{"compound": "α-quartz SiO2(10-10) with 7.6 vicinal silanols per nm²", "system": "etch step (*O)2Si(OH)2 + H2O(g) → (*O)Si(OH)3 + *OH (H2O breaking the Si-O back bond, with a neighbouring group of the surface as the proton's relay; once the site has reacted with 1 H2O), 1.31 nm² cell", "method": "HSE06-D3(BJ)//r2SCAN+rVV10", "remark": "not checked against measurements", "binding energy of the reactant to the surface (negative if bound) [eV]": -0.65, "ΔE (separated reactants → product) [eV]": 0.09, "reaction energy from separated reactants to product at the most favorable site found [eV]": -0.31}